{"compound": "bare GaAs(110)", "system": "recoil ejection of As from the surface, kick 25° from the outward normal at a random open azimuth to the As atom, which has 3 As-Ga bonds to the surface and is outermost, 1.35 nm² cell at 0 K, one trajectory after a recoil of 9.215 eV", "method": "r2SCAN molecular dynamics", "E_kin,⊥ of the As atom at 12.41 fs [eV]": 6.87, "E_kin,⊥ of the As atom at 24.53 fs [eV]": 5.57, "E_kin,⊥ of the As atom at 38.1 fs [eV]": 4.14, "E_kin,⊥ of the As atom at 56 fs [eV]": 3.06, "E_kin,⊥ of the As atom at 75.51 fs [eV]": 2.27, "E_kin,⊥ of the As atom at 96.64 fs [eV]": 1.62}